When Fᵢ in cubic strontium titanium trioxide (Pm3̄m, No. 221) is calculated with DD-RSH-CAM, the nearest-neighbour F–Ti distance, charge state +1 is 2.08 angstrom and the nearest-neighbour F–Ti distance, charge state -1 is 2.12 angstrom. When acetylacetone (enol) adsorbed on OH-covered Cu₂O(100) (5.6 bridging OH per nm²), a model for native Cu oxide (1.43 nm² cell) is calculated with transition-state theory on r2SCAN+rVV10 (remark: not checked against measurements), the Arrhenius Ea for molecular desorption at 250 °C is 0.79 eV, the log10 of the pre-exponential factor for molecular desorption in s⁻¹ at 250 °C is 17.7, the log10 of the molecular desorption rate constant in s⁻¹ at 150 °C is 8.3, the log10 of the molecular desorption rate constant in s⁻¹ at 250 °C is 10.1, the log10 of the molecular desorption rate constant in s⁻¹ at 350 °C is 11.3 and the log10 of the molecular desorption rate constant in s⁻¹ at 450 °C is 12.2. When the dissociation of adsorbed MoBr₄ into adsorbed MoBr₃ and Br on Br-precovered Mo(110) (5.3 Br atoms per nm²) (1.12 nm² cell) is calculated with harmonic transition-state theory on r2SCAN+rVV10//rev-vdW-DF2 (remark: the same calculation in rev-vdW-DF2 missed its lab check on clean surfaces' barriers; it may split as it lands; the barrier may be too high, as the path starts above the reactants' lowest state; no saddle, and the path may rise further), the base-10 logarithm of the forward reaction rate constant in s⁻¹ at 200 °C is 5.2, the base-10 logarithm of the forward reaction rate constant in s⁻¹ at 300 °C is 6.5 and the base-10 logarithm of the forward reaction rate constant in s⁻¹ at 400 °C is 7.4. When the Ru(0001) slab with a single O-for-Ru substitution at 4.2 Å depth (O relaxes off the site) is calculated with rev-vdW-DF2, the signed vertical distance of O above the clean slab's top atoms is -5.18 angstrom, the distance of O from the ideal lattice position is 0.99 angstrom, the r(O–nearest Ru) is 2.00 angstrom, the O Bader charge is -0.84 e and the maximal displacement magnitude among host atoms is 0.06 angstrom. We ran ωB97M-V//r2SCAN+rVV10 on the reaction Hf(acac)3* + F* → Hf vacancy + HfF(acac)3(g) at a top Hf atom (originally bonded to 5 F and 1 O) on amorphous HfO₂ surface with an F coverage of 6.7 nm⁻² (1.19 nm² cell) (remark: not checked against measurements; a state may be metastable; crowded by its periodic images; one patch of a glass that a learned potential made; the surface is metastable, as it has a lower form) and found that its etch product desorption energy is 5.02 eV. When the reaction CF₂Cl(g) + e⁻ → CFCl⁻(g) + F(g) is calculated with PBE0-D3(BJ)//ωB97X-D3(BJ) (remark: not checked against measurements), the Eth (thermochemical, 0 K) is 3.02 eV. When adsorbed PF₃ on the Si-terminated (011) surface of MnP-type RhSi (axis convention b < a < c) is calculated with detailed balance with unit sticking on r2SCAN+rVV10//rev-vdW-DF2 (remark: the same calculation in rev-vdW-DF2 missed its lab check on binding energies), the log10 of the rate constant for desorption in s⁻¹ at 200 °C is 1.9, the log10 of the rate constant for desorption in s⁻¹ at 300 °C is 4.4 and the log10 of the rate constant for desorption in s⁻¹ at 400 °C is 6.1. We ran r2SCAN on r2SCAN+rVV10 geometries on reacted H2S (split into SH (on Mg) and H (on O)) on MgO(100) (clean surface) (coverage 0.71 per nm²) (remark: other products may be lower) and found that its vacuum level with the adsorbate relative to that of the adsorbate-free surface is 0.78 eV. We ran r2SCAN meta-GGA on B on Si's site in HfSiO4 (I41/amd) (charge -1, D2d symmetry, local vibrational mode: the highest of 3, in a phonon gap) (remark: its lab check passed, but had no case like this) and found that its harmonic vibrational wavenumber is 817 cm^-1 and its harmonic local-mode frequency with boron-10 substituted for the defect's boron-11 atom is 847 cm^-1. When an O atom (bonded to 2 In and 2 Zn; 2.87 Å from the defect) at an O vacancy holding one H (charge -1; as H on metal; the missing O was bonded to 3 In and 1 Zn; nearest metals In at 1.9 Å, In at 2.2 Å, In at 2.2 Å, In at 2.4 Å and Zn at 2.9 Å) in a-InGaZnO (In:Ga:Zn = 4:2:3) is calculated with HSE06 on r2SCAN geometries (remark: such values missed their lab check; a learned potential made the glass; it may ionize in a larger cell; metals trap two of the electrons, and in HSE06 such forms are almost never as stable as charge +1; the sign means little, as η is near 1), the ¹⁷O quadrupolar coupling constant C_Q is -2.51 MHz. We ran r2SCAN meta-GGA on the 12 O atoms (those within 4 Å of the defect) at an O vacancy (charge +2; the missing O was bonded to 1 In, 1 Ga and 1 Zn; nearest metals In at 2.2 Å, Ga at 2.5 Å, Zn at 2.7 Å, Zn at 3.0 Å and Ga at 3.8 Å) in a-InGaZnO (In:Ga:Zn = 1:3:2) (remark: not checked against measurements; a learned potential made the glass; includes a lasting rearrangement of the glass; without the cell's charged background, about 0.2 eV higher per unit of positive charge) and found that its site-averaged initial-state O 1s CLBE shift relative to the same sites without the defect is -0.01 eV. When the reaction MoF5* + H2 → MoHF4* + HF on β-Si3N4(0001) with 6.0 OH and 6.0 NH per nm², carrying the product of O-H* + MoF6 → O-MoF5* + HF (1.50 nm² cell) is calculated with r2SCAN+rVV10 (remark: not checked against measurements; the slab has a lower form), the transition-state energy relative to the adsorbed state is 1.38 eV, the energy of the transition state with respect to the separated reactants is 1.32 eV, the ΔE_rxn (separated reactants → adsorbed products) is 0.59 eV, the overall energy change of reaction from isolated reactants to isolated products is 1.22 eV and the ΔE_des (gaseous product) is 0.63 eV. When the gas-phase dissociative ionization e⁻ + SrCp → Sr⁺ + Cp + 2 e⁻ is calculated with CCSD(T)//ωB97X-D3(BJ) (remark: not checked against measurements), the Eth (thermochemical, 0 K) is 8.66 eV. We ran HSE06 hybrid DFT on H_i near the SiO₂/Si-strained Si₀.₇₅Ge₀.₂₅(110) interface (5.2 Å into the amorphous SiO2 from interface 2, bonded to 1 O at charge +1, bonded to 1 Si at charge -1) (remark: one site in one model; this method missed its lab check) and found that its Fermi contact coupling of 1H at the atom carrying the most spin, charge state 0 is 1460.5 MHz. When the gas-phase reaction N2O → N2 + O is calculated with a collision-limit estimate on CCSD(T)//PBE0-D3(BJ) with Lindemann falloff (remark: not checked against measurements; the products need a change of spin), the log10 of an upper bound on the rate constant in s⁻¹ at 300 °C, in 100 Pa of N₂ is -4.6. We ran r2SCAN meta-GGA on an In atom (bonded to 5 O at 2.08 to 2.25 Å) in low-density amorphous structure of InGaZnO₄ at 4.75 grams per cubic centimetre (defect-free, quenched sample 7) (remark: such values missed their lab check, which had only other elements; a learned potential made the glass) and found that its quadrupole coupling constant C_Q of ¹¹⁵In is 217 MHz and its η (EFG) is 0.73. We ran PBE0-D3(BJ)//ωB97X-D3(BJ) on the gas-phase dissociative electron attachment e⁻ + YMeCl2 → YMeCl + Cl⁻ (remark: not checked against measurements) and found that its Eth (thermochemical, 0 K) is 1.73 eV. We ran PBE0-D3(BJ)/SMD//B3LYP-D4 on hydrolytic Si–N scission by liquid H2O in a Si(NH₂)₃-NHSiH₃ cluster representing silicon nitride (3 further explicit waters, in pure water, associative path) (remark: this method missed its lab check; the change with temperature is unreliable; ωB97M-V's Si-N barriers are far below those from measured etch rates) and found that its log10(k_Eyring/s⁻¹) per bond at 80 °C in pure water is 1.0 and its log10(k_Eyring/s⁻¹) per bond at 160 °C in pure water is 1.7. We ran r2SCAN meta-GGA on a Ga atom (bonded to 5 O; 3.57 Å from the defect) at an O vacancy (charge 0; the missing O was bonded to 3 Ga; nearest metals Ga at 1.6 Å, Ga at 1.7 Å, Ga at 2.4 Å, Ga at 2.8 Å and Zn at 3.1 Å) in amorphous Ga-Zn oxide (Ga:Zn = 2:1) (remark: such values missed their lab check; a learned potential made the glass; includes a lasting rearrangement of the glass) and found that its nuclear quadrupole coupling constant C_Q of ⁷¹Ga is 13.4 MHz and its η (EFG) is 0.45. We ran r2SCAN+rVV10 on the etch step *AlH2 + *H → AlH3(g) (the Al is an adatom, and takes H from the terrace) on Al(111) whose terrace holds 3.6 H atoms per nm² (1.10 nm² cell) and found that its ZPVE correction to the reaction energy to the isolated products is -0.02 eV. When Hf in place of one Ru atom 0.2 Å below the Ru/Si-terminated CsCl-type RuSi(110) surface is calculated with RPBE on rescaled rev-vdW-DF2 geometries (remark: the same calculation in rev-vdW-DF2 missed its lab check on pure metals), the substitution energy of Hf for Ru relative to bulk Hf and bulk Ru is -0.08 eV and the energy of the impurity at this site relative to the same kind of site 4.2 Å deep (negative means more stable here) is -1.76 eV. When the etch step F2(g) → F (on 1 O) + F (on 1 Ti) (F2 breaking its F-F bond) on (110)-oriented rutile TiO₂ with a bare surface (1.15 nm² cell) is calculated with HSE06-D3(BJ)//r2SCAN+rVV10 (remark: not checked against measurements; sensitive to the slab's thickness), the adsorption energy of the unreacted molecule (negative = exothermic) is -0.14 eV and the reaction energy relative to the separated reactants is -2.55 eV. When Pt on Si's site next to interstitial H in diamond cubic Si (Fd-3m) (net spin 1 μB at charge 0 and 0 μB at charge -1) is calculated with HISS (remark: the spin is unsure; such values missed their lab check), the photoluminescence linewidth at 0 K for recombination of a valence-band hole with the defect in charge state -1 is 0.11 eV. We ran RPBE//r2SCAN+rVV10 on the reaction 1/2 H2(g) → H(surface) on initially bare Cu(111), after adsorbing 4.6 H per nm² (0.66 nm² cell) (remark: r2SCAN+rVV10 missed its lab check) and found that its integral reaction energy at this coverage, averaged from zero coverage is -0.07 eV and its mean energy of reaction for raising the coverage from 1.5 per nm² to this value is -0.08 eV.